compound, space group, case, theory, remark, transition level above valence band (+2/+1) [eV], transition level below conduction band (+2/+1) [eV]
monoclinic HfO₂, P2₁/c, "N atom occupying an O lattice site, oxygen site having 3 hafnium neighbours, mean distance 2.08 Å, excess of spin-up over spin-down worth 1 μB at charge +2 and 0 μB at charge +1, charge +2 relaxed to a metastable form", HSE, one charge is never the lowest (negative U), 1.58, 4.14